Calculated properties

- PtNi2Ge4 (space group R-3m): LDA density of electronic states g(E) within roughly 0.2 eV on either side of the Fermi level 0.343 states/eV per atom
- TaSn3S8 (space group P2/m), Cl substituting for S (site 1 of 4), 1 in 16: rVV10 density of electronic states g(E) within roughly 0.4 eV on either side of the Fermi level 0.318 states/eV per atom
- Ta2VO6 (space group P42/mnm), (1 0 0) slab, slab thickness = 7.1 Å: MGGAC (remark: not the ground state) largest local magnetic moment (spin contribution) 2.506 Bohr magnetons
- NiAu5Cu6 (space group Cmmm), neutral missing Au atom (v_Au) (site 2 of 3), 36-atom simulation cell: HISS density of electronic states g(E) within roughly 0.4 eV on either side of the Fermi level 0.211 states/eV per atom
- Nb5SiAs2 (space group C2/c), neutral Si vacancy, 32-atom cell, from the pure elements: PET-OMat-S (machine-learned potential) E_form 2.79 eV
- Ti2MoNi (space group P4/mmm), (110) surface, 4.4 Å film: HSE06 calculated bandgap energy 0.00 eV
- ordered PtSSe0.5Te0.5 (space group Cm), neutral missing Se atom (v_Se) (site 1 of 2), 36-atom simulation cell: r2SCAN+D3(BJ) density of electronic states g(E) within roughly 0.4 eV on either side of the Fermi level 0.232 states/eV per atom
- TaMo3S4Se4, Te substituting for S (site 2 of 4) in a sheet, 1 in 12: LDA (remark: doubtful) work function Φ 5.60 eV